First-principles data

Compound; System; Theory; Remark; Result
indium gallium oxide (amorphous, 3 In per 1 Ga); In atom (bonded to 6 O at 2.11 to 2.27 Å), quenched, defect-free, sample ID 2; r2SCAN with semicore states; "such values missed their lab check, which had only other elements; a learned potential made the glass"; ¹¹⁵In quadrupolar coupling constant C_Q 232 MHz
amorphous In-Ga-Zn oxide (In:Ga:Zn = 2:2:1); In atom (bonded to 6 O at 2.11 to 2.45 Å), defect-free, quenched sample 4; HSE06 on r2SCAN geometries; "such values missed their lab check, which had only other elements; a learned potential made the glass; the sign means little, as η is near 1"; ¹¹⁵In quadrupolar coupling constant C_Q -157 MHz
InGaZnO4 (amorphous, low density, 5.53 g/cm³); "In atom (bonded to 6 O; 3.95 Å from the defect) at an O vacancy (charge +2; the missing O was bonded to 2 In, 1 Ga and 1 Zn; nearest metals Zn at 2.2 Å, In at 2.5 Å, In at 2.6 Å, Ga at 3.0 Å and Ga at 3.3 Å)"; HSE06 on r2SCAN geometries; "such values missed their lab check, which had only other elements; a learned potential made the glass; includes a lasting rearrangement of the glass"; ¹¹⁵In quadrupolar coupling constant C_Q -135 MHz
non-crystalline In–Ga–Zn oxide with [In]:[Ga]:[Zn] = 3:1:2; "In atom (bonded to 6 O; to 5 O without the defect; 3.53 Å from the defect) at interstitial H (charge +1; as a hydroxyl; nearest metals Zn at 2.5 Å, Ga at 2.5 Å, In at 2.6 Å, In at 2.8 Å and In at 2.9 Å)"; DFT (r2SCAN); "such values missed their lab check, which had only other elements; a learned potential made the glass; the sign means little, as η is near 1"; "¹¹⁵In quadrupolar coupling constant C_Q -130 MHz; quadrupolar asymmetry parameter η_Q 1"
amorphous In2O3; "In atom (neighbours O at 2.08, 2.13, 2.31, 2.40 and 2.61 Å; H at 1.81 Å; nearest metal In at 3.22 Å; 1.81 Å from the defect) at an O vacancy holding one H (charge +1; as H on metal; the missing O was bonded to 3 In; nearest metals In at 1.9 Å, In at 2.3 Å, In at 2.4 Å, In at 3.4 Å and In at 4.0 Å)"; DFT (r2SCAN); "such values missed their lab check, which had only other elements; a learned potential made the glass"; "¹¹⁵In quadrupolar coupling constant C_Q -287 MHz; quadrupolar asymmetry parameter η_Q 0.63"
indium gallium oxide (amorphous, 1 In per 1 Ga); "In atom (bonded to 6 O; 3.98 Å from the defect) at an O vacancy holding one H (charge -1; as H on metal; the missing O was bonded to 4 In; nearest metals In at 2.1 Å, In at 2.3 Å, In at 2.3 Å, In at 2.6 Å and Ga at 3.1 Å)"; DFT (r2SCAN); "such values missed their lab check, which had only other elements; a learned potential made the glass; it may ionize in a larger cell; metals trap two of the electrons, and in HSE06 such forms are almost never as stable as charge +1; the sign means little, as η is near 1"; "¹¹⁵In quadrupolar coupling constant C_Q -96 MHz; quadrupolar asymmetry parameter η_Q 0.90"
non-crystalline In–Ga–Zn oxide with [In]:[Ga]:[Zn] = 2:1:1; "In atom (bonded to 5 O and 1 H; to 6 O without the defect; 2.07 Å from the defect) at interstitial H (charge -1; as H on metal; nearest metals Zn at 1.7 Å, Zn at 1.8 Å, In at 2.1 Å, In at 3.1 Å and In at 3.3 Å)"; HSE06 on r2SCAN geometries; "such values missed their lab check, which had only other elements; a learned potential made the glass; usually not the lowest form at this charge"; ¹¹⁵In quadrupolar coupling constant C_Q -179 MHz
amorphous In-Zn oxide (In:Zn = 1:1); "In atom (with a share of the trapped electrons; neighbours O at 2.21, 2.27, 2.36 and 2.41 Å; nearest metal Zn at 2.82 Å; 1.48 Å from the defect) at an O vacancy (charge 0; the missing O was bonded to 1 In and 3 Zn; nearest metals In at 1.5 Å, Zn at 1.7 Å, Zn at 2.4 Å, Zn at 2.4 Å and In at 3.4 Å)"; LAK on r2SCAN geometries; "such values missed their lab check, which had only other elements; a learned potential made the glass"; "¹¹⁵In quadrupolar coupling constant C_Q -217 MHz; quadrupolar asymmetry parameter η_Q 0.34"
indium gallium oxide (amorphous, 2 In per 1 Ga); In atom (bonded to 5 O at 2.05 to 2.13 Å), quenched, defect-free, sample ID 2; DFT (r2SCAN); "such values missed their lab check, which had only other elements; a learned potential made the glass"; "¹¹⁵In quadrupolar coupling constant C_Q 250 MHz; quadrupolar asymmetry parameter η_Q 0.60"
amorphous In-Zn oxide (In:Zn = 5:1); In atom (bonded to 6 O at 2.04 to 2.39 Å), defect-free, quenched sample 1; HSE06 on r2SCAN geometries; "such values missed their lab check, which had only other elements; a learned potential made the glass; the sign means little, as η is near 1"; ¹¹⁵In quadrupolar coupling constant C_Q -239 MHz
non-crystalline In–Ga–Zn oxide with [In]:[Ga]:[Zn] = 4:2:3; "In atom (bonded to 4 O and 1 H; to 5 O without the defect; 2.00 Å from the defect) at an O vacancy holding one H (charge +1; as H on metal; the missing O was bonded to 1 In, 1 Ga and 1 Zn; nearest metals Ga at 1.8 Å, In at 2.1 Å, Zn at 2.4 Å, In at 3.2 Å and Zn at 3.3 Å)"; HSE06 on r2SCAN geometries; "such values missed their lab check, which had only other elements; a learned potential made the glass"; ¹¹⁵In quadrupolar coupling constant C_Q 129 MHz
non-crystalline In–Ga–Zn oxide with [In]:[Ga]:[Zn] = 1:1:2; "In atom (bonded to 6 O; 3.71 Å from the defect) at interstitial H (charge -1; as H on metal; nearest metals Zn at 1.7 Å, Zn at 1.9 Å, In at 2.2 Å, Zn at 2.7 Å and Ga at 3.5 Å)"; HSE06 on r2SCAN geometries; "such values missed their lab check, which had only other elements; a learned potential made the glass; usually not the lowest form at this charge"; ¹¹⁵In quadrupolar coupling constant C_Q 198 MHz
non-crystalline In–Ga–Zn oxide with [In]:[Ga]:[Zn] = 3:2:1; "In atom (neighbours O at 2.10, 2.16, 2.17 and 2.21 Å; H at 1.81 Å; nearest metal In at 3.26 Å; 1.81 Å from the defect) at an O vacancy holding two H (charge 0; as two H on metals; the missing O was bonded to 2 In, 1 Ga and 1 Zn; nearest metals Zn at 1.9 Å, Ga at 2.1 Å, In at 2.5 Å, In at 3.1 Å and In at 3.6 Å)"; DFT (r2SCAN); "such values missed their lab check, which had only other elements; a learned potential made the glass"; "¹¹⁵In quadrupolar coupling constant C_Q 364 MHz; quadrupolar asymmetry parameter η_Q 0.43"
amorphous In-Ga-Zn oxide (In:Ga:Zn = 4:1:1); "In atom (bonded to 5 O and 1 H; to 6 O without the defect; 2.14 Å from the defect) at an O vacancy holding two H (charge +2; as one H on metal and a hydroxyl; the missing O was bonded to 3 In and 1 Ga; nearest metals In at 2.2 Å, In at 2.2 Å, In at 2.3 Å, Ga at 2.4 Å and In at 3.1 Å)"; DFT (r2SCAN); "such values missed their lab check, which had only other elements; a learned potential made the glass"; "¹¹⁵In quadrupolar coupling constant C_Q 201 MHz; quadrupolar asymmetry parameter η_Q 0.63"
non-crystalline In–Ga–Zn oxide with [In]:[Ga]:[Zn] = 10:1:1; In atom (bonded to 6 O at 2.09 to 2.27 Å), quenched, defect-free, sample ID 3; HSE06 on r2SCAN geometries; "such values missed their lab check, which had only other elements; a learned potential made the glass"; ¹¹⁵In quadrupolar coupling constant C_Q 242 MHz
amorphous In-Ga-Zn oxide (In:Ga:Zn = 5:1:3); In atom (bonded to 5 O at 2.06 to 2.28 Å), defect-free, quenched sample 3; r2SCAN with semicore states; "such values missed their lab check, which had only other elements; a learned potential made the glass"; ¹¹⁵In quadrupolar coupling constant C_Q -220 MHz
indium zinc oxide (amorphous, 1 In per 3 Zn); "In atom (bonded to 5 O; 2.36 Å from the defect) at interstitial H (charge -1; as a hydroxyl; nearest metals Zn at 2.2 Å, In at 2.4 Å, Zn at 2.5 Å, In at 2.6 Å and Zn at 2.6 Å)"; LAK on r2SCAN geometries; "such values missed their lab check, which had only other elements; a learned potential made the glass; it may ionize in a larger cell; metals trap two of the electrons, and in HSE06 such forms are almost never as stable as charge +1; includes a lasting rearrangement of the glass"; ¹¹⁵In quadrupolar coupling constant C_Q 214 MHz
amorphous In-Ga oxide (In:Ga = 1:2); "In atom (bonded to 5 O; 2.58 Å from the defect) at interstitial H (charge +1; as a hydroxyl; nearest metals Ga at 2.5 Å, In at 2.6 Å, In at 2.6 Å, In at 2.9 Å and In at 2.9 Å)"; HSE06 on r2SCAN geometries; "such values missed their lab check, which had only other elements; a learned potential made the glass; includes a lasting rearrangement of the glass"; ¹¹⁵In quadrupolar coupling constant C_Q -358 MHz
amorphous In-Ga-Zn oxide (In:Ga:Zn = 5:1:6); "In atom (bonded to 5 O; 3.09 Å from the defect) at interstitial H (charge -1; as a hydroxyl; nearest metals Zn at 2.3 Å, In at 2.6 Å, In at 2.8 Å, Zn at 2.9 Å and In at 2.9 Å)"; LAK on r2SCAN geometries; "such values missed their lab check, which had only other elements; a learned potential made the glass; it may ionize in a larger cell; metals trap two of the electrons, and in HSE06 such forms are almost never as stable as charge +1; the sign means little, as η is near 1"; ¹¹⁵In quadrupolar coupling constant C_Q 250 MHz
amorphous In-Ga-Zn oxide (In:Ga:Zn = 1:3:2); In atom (bonded to 5 O at 2.03 to 2.40 Å), defect-free, quenched sample 1; LAK on r2SCAN geometries; "such values missed their lab check, which had only other elements; a learned potential made the glass"; ¹¹⁵In quadrupolar coupling constant C_Q -266 MHz
amorphous In-Ga-Zn oxide (In:Ga:Zn = 1:2:1); In atom (bonded to 5 O at 2.09 to 2.30 Å), defect-free, quenched sample 1; HSE06 on r2SCAN geometries; "such values missed their lab check, which had only other elements; a learned potential made the glass"; ¹¹⁵In quadrupolar coupling constant C_Q -229 MHz